Calculated properties

Q: What does DFT (r2SCAN) give for Fe5Zn3 (R-3m)?
A: The largest local moment is 2.91 Bohr magnetons, the saturation magnetization is 1.51 T, the abs(P(E$_F$)) is 12 % and the energy of the lowest non-ferromagnetic order relative to the ferromagnetic state is 70 meV per magnetic atom.

Task: estimate the DFT (r2SCAN) result for CoPt$_7$ (Fm$\bar{3}$m).
Answer: largest local moment 2.37 Bohr magnetons, saturation magnetization 0.46 T, abs(P(E$_F$)) 16 % and energy of the lowest non-ferromagnetic order relative to the ferromagnetic state 45 meV per magnetic atom

Q: What does DFT (r2SCAN) give for Mg$_3$Ru$_2$O$_7$ (Cmc2$_1$)?
A: The largest local moment is 1.09 Bohr magnetons, the saturation magnetization is 0.00 T and the energy of the lowest non-ferromagnetic order relative to the ferromagnetic state is -2 meV per magnetic atom.

Task: estimate the DFT (r2SCAN) result for Bi5Os2O12 (C2/m).
Answer: largest local moment 0.64 Bohr magnetons, saturation magnetization 0.00 T and energy of the lowest non-ferromagnetic order relative to the ferromagnetic state -50 meV per magnetic atom

Q: What does r2SCAN+rVV10 give for Ni$_4$Pt$_5$ (I4/mmm)?
A: The largest local moment is 1.02 Bohr magnetons, the saturation magnetization is 0.54 T, the abs(P(E$_F$)) is 59 % and the energy of the lowest non-ferromagnetic order relative to the ferromagnetic state is 6 meV per magnetic atom.

Task: estimate the r2SCAN+rVV10 result for Sc4Mg3 (I4/mmm) (remark: the magnetic order is undecided).
Answer: largest local moment 0.39 Bohr magnetons, saturation magnetization 0.00 T, abs(P(E$_F$)) 0.00 % and energy of the lowest non-ferromagnetic order relative to the ferromagnetic state -1 meV per magnetic atom

Q: What does DFT (r2SCAN) give for Ti$_3$Rh$_2$Cd$_3$ (P$\bar{6}$2m) (remark: the magnetic order is undecided)?
A: The largest local moment is 0.23 Bohr magnetons, the saturation magnetization is 0.00 T, the abs(P(E$_F$)) is 0.00 % and the energy of the lowest non-ferromagnetic order relative to the ferromagnetic state is -2 meV per magnetic atom.

Q: What does DFT (r2SCAN) give for Nb$_4$Fe$_2$N (Fd$\bar{3}$m)?
A: The largest local moment is 2.53 Bohr magnetons, the saturation magnetization is 0.56 T, the abs(P(E$_F$)) is 49 % and the energy of the lowest non-ferromagnetic order relative to the ferromagnetic state is 66 meV per magnetic atom.